Simulation summary

When Sb substituting for Zr in Zr2Si (space group I4/mcm) (1 in 16) is calculated with DFT-PBEsol, the electronic density of states near the Fermi level (within about 0.4 eV) is 0.555 states/eV per atom.